First-principles data

1. Bi2Sb4Te5Se4, sheet: HSE06 (remark: doubtful: it includes the strain energy of another functional's geometry) enthalpy of mixing from the two-dimensional end members Bi₂Sb₄Te₉ and Bi₂Sb₄Se₉ of the same structure type 11.49 meV/atom